Task: estimate the r²SCAN result for a sulfur atom occupying a nitrogen lattice site (next to 3 Hf, 1 Sc and 2 Zr) in ScHf$_2$ZrN$_4$ (space group P2/m, No. 10) (sublattice concentration 1/16).
Answer: density of states within about 0.4 eV of the Fermi level 0.280 states/eV per atom

Q: What does HSE12s give for CoNiGe4 (space group Fmmm)?
A: The density of states within about 0.4 eV of the Fermi level is 0.253 states/eV per atom.

Task: estimate the r²SCAN result for a tin atom occupying a gallium lattice site (6-fold site) in LaNiGa$_3$ (space group I4mm, No. 107) (sublattice concentration 1/15).
Answer: density of states within about 0.4 eV of the Fermi level 0.436 states/eV per atom

Q: What does PBEsol give for a neutral missing molybdenum atom (site 2 of 2) in Mo$_2$Rh$_3$Co$_3$ (space group P$\bar{6}$m2, No. 187) (simulation box of 24 atoms)?
A: The density of states within about 0.4 eV of the Fermi level is 1.007 states/eV per atom, the spin polarisation near the Fermi level is -22.62 %, the net spin moment of the cell is 8.739 μB and the largest spin moment on one atom is 1.179 μB.

Task: estimate the PBEsol result for a zinc atom occupying an aluminum lattice site (next to 6 Al, 5 Pt and 2 Rh) in RhPt$_3$Al$_4$ (space group R3, No. 146) (sublattice concentration 1/16).
Answer: density of states within about 0.4 eV of the Fermi level 0.423 states/eV per atom

Task: estimate the r²SCAN result for La$_5$Rh$_2$In (space group Fmmm, No. 69).
Answer: density of states within about 0.4 eV of the Fermi level 0.998 states/eV per atom

Q: What does r²SCAN give for a mercury atom occupying a zinc lattice site in Sr$_2$PtZn (space group Amm2, No. 38) (sublattice concentration 1/6)?
A: The density of states within about 0.4 eV of the Fermi level is 0.529 states/eV per atom.

Task: estimate the HSE06 result for an antimony atom occupying an arsenic lattice site in CaYNi$_2$As$_2$ (space group P$\bar{3}$m1, No. 164) (5.56% Sb-doped).
Answer: density of states within about 0.4 eV of the Fermi level 0.242 states/eV per atom